- PdNi3CaB [P6/mmm, No. 191]: r2SCAN meta-GGA elastic shear modulus 63.1 GPa, elastic modulus 165 GPa, Poisson's ratio 0.31, crystal density 7.06 g/cm^3, B 145 GPa, universal elastic anisotropy index 0.16